V_O with NH added, near the amorphous HfO2/amorphous In2O3 interface, distance from interface 1 into the amorphous In2O3: 2.4 Å / DFT (r2SCAN) (remark: one site in one model; a metastable level in HSE06; the glass itself may hold the carrier; the passivant doesn't stay bonded at the defect; the defect moves or rebonds away from this site; includes a wider rearrangement of the stack; the same calculation in HSE06 missed its lab check) / trap energy ET − EV for the +5/+4 transition, with respect to the a-In2O3 valence band: 0.73 eV